BEEF-vdW gives the V_Al (q = 0) defect (next to 6 Al, 4 Ni and 4 Pt) in Al6CuNi3Pt2 (Amm2) (relative to the pure elements, supercell of 24 atoms) (remark: doubtful: it includes the strain energy of another functional's geometry) a defect formation energy of 1.58 eV.
EAM (force field) predicts that Zr2TiPt9 (P-3m1) has a bulk modulus K of 159 GPa.
LDA gives BiRuPb2O6 (001) (P21/c) (4.2 Å slab) (remark: not the ground state; doubtful) a work function Φ of 4.26 eV.
r²SCAN predicts that the (010) surface of Ga2Al2PSb3 (Cm) (4.2 Å film) has an ionisation energy of 5.37 eV.
r2SCAN+SOC gives Zn5Au (10-10) (P-62m) (12.4 Å slab) a computed Eg of 0.00 eV.
SG4 gives Mg5S4Se (I4/mmm) a lowest optical phonon frequency at Γ (imaginary shown as negative) of 75.27 cm-1, a relative permittivity εr (electronic contribution, averaged over directions) of 5.789, a static refractive index n(0) averaged over directions of 2.406 and a ne − no of -0.007.
r2SCAN+D3(BJ) predicts that vacancy-ordered double perovskite cesium tin(IV) bromide has a computed Eg of 1.82 eV.
r²SCAN predicts that BiAlS2 (R-3m) has a volume per atom of 22.0 Å³/atom.
GFN1-xTB (tight binding) gives the V_Ge (q = 0) defect (site 2 of 5) in SnGe11 (C222) (supercell of 24 atoms) an average DOS within approximately ±0.4 eV of the Fermi level of 0.333 states/eV per atom.
N12 gives the Pb_Al defect (site 3 of 5) in Al5Ga2Sb7 (R3m) (20% Pb-doped) (remark: doubtful) a net spin magnetization integrated over the cell of 0.223 μB and a largest atomic spin magnetic moment of 0.034 μB.
mTASK gives the Pb_Ag defect in Ag2RbPS2Se2 (C2) (substituted fraction x = 1/8) a net spin magnetization integrated over the cell of 0.993 μB and a largest atomic spin magnetic moment of 0.263 μB.
PBEsol predicts that AlB2-type gadolinium diboride (11-20) (6.5 Å slab) has a total magnetic moment per atom of 2.35 Bohr magnetons per atom.
PBEsol gives Ni5Cr (P-62m) a volume per atom of 10.4 Å³/atom.
HISS gives Al3Zn2NiY3 (10-10) (P-62m) (18.0 Å slab) (remark: doubtful: it includes the strain energy of another functional's geometry) an E_surf of 1.38 J m-2.
PBEsol gives the Se_i (q = 0) defect in Al4BaSe7 (Pc) (relative to the pure elements, supercell of 24 atoms) a defect formation energy of 1.28 eV.
mBEEF gives ordered Mg0.25Cd0.75S0.25Te0.75 (11-20) (P3m1) (8.9 Å slab) an EA of 3.66 eV.
rev-vdW-DF2 gives ZrSn3S8 (Cm) a ΔE_mix vs. P63mc SnS2 and P63mc ZrS2 of 34.19 meV per atom.
PBEsol+DMFT predicts that MnY2Si2 (C2/m) has a max. long-lived d moment (PM state) of 2.015 μB and a highest instantaneous on-site magnetic moment of the d electrons of 2.712 μB.
PBEsol predicts that SnGa4Sb2S (Fmm2) has a density of 5.238 g/cm^3, a mean nearest-neighbour (NN) spacing of 2.541 Å, a cell parameter a of 8.458 Å, a lattice parameter b of 25.30 Å, a cell parameter along the c axis of 11.97 Å and a mean nearest-neighbour (NN) distance of sulfur for a coordination number of 4 of 2.503 Å.
HSEsol predicts that HgCuSI (010) (Pna21) (8.3 Å slab) has an ionisation energy of 6.05 eV.
HSE06 gives a neutral Pt vacancy (site 1 of 3) in Mg2Pt4AlSi3 (P-4m2) (40-atom cell) an average DOS within approximately ±0.4 eV of the Fermi level of 0.349 states/eV per atom.
r2SCAN+rVV10 predicts that the V_O (q = 0) defect (4-fold site) in CuCoMgO4 (Imma) (supercell of 28 atoms) has a computed ε(lowest unoccupied) − ε(highest occupied) of 0.080 eV.
PBEsol predicts that mercuric sulfide (001) (Pmmn) (12.4 Å slab) has a computed Eg of 0.00 eV. Experiment gives bulk HgS (hexagonal, P3121) a band gap of 2.0 eV (300 K).
r²SCAN gives the As_Ti defect in antiferrodistortive strontium titanium oxide (substituted fraction x = 1/8) a substitutional energy of 7.24 eV.